First-principles data

Nb2AsP in Imm2, +2% biaxial strain in the (100) plane by DFT-PBEsol → distance from arsenic to the furthest atom in its first coordination sphere 2.638 Å, (100) out-of-plane strain -1.652 %
Ta2AsP in Imm2, -1.5% biaxial strain in the (001) plane by DFT-PBE → distance from arsenic to the furthest atom in its first coordination sphere 2.618 Å, (001) out-of-plane strain 1.511 %